With DFT-PBE, we obtain for CuPt-ordered GaP0.5As0.5 in R3m a mean atomic volume of 22 Å3/atom. Calculations on SnSi2 in I4/mmm (under biaxial strain of -0.75% in the (110) plane) with GFN1-xTB (tight binding) yield a mean atomic volume of 17 Å3/atom.